Simulation summary

* Na3Mg(CO3)2Cl [Fd-3]: DFT-r2SCAN mean electron effective mass 0.60 electron masses
* C17H14BrFO2S [P-1]: r²SCAN+rVV10 volume 10.0 Å³ per atom